Simulation summary

Within HSE06 ΔSCF on r²SCAN+rVV10 geometries, a surface Zn atom (bonded to 3 O, and to Br of the adsorbate; 1.5 Å below the adsorbate-free surface's top heavy atom; one of 2 alike) beside reacted HBr (split into Br (on Zn) and H (on O)) on bare, unpassivated amorphous InGaZnO4 (areal coverage of 0.86 per square nanometer) (remark: its lab check passed, but had no case like this; one small patch, and a learned potential made the glass; other products may be lower) is found to have a Zn 2p3/2 binding energy shift relative to the substrate peak of 0.31 eV.

A surface Zn atom (bonded to 3 O, and to N of the adsorbate; level with the adsorbate-free surface's top heavy atom; Zn-O 1.91 to 2.01 Å, Zn-adsorbate N 2.04 Å) beside the adsorbed product of the step Hf(NMe2)4 → Hf(NMe2)3* + NMe2* on bare wurtzite ZnO(10-10) (coverage 0.75 per nm²) was studied in HSE06 ΔSCF on r²SCAN+rVV10 geometries (remark: its lab check passed, but had no case like this; the product may have lower forms), where its Zn 2p3/2 binding energy shift relative to the substrate peak equals -0.03 eV.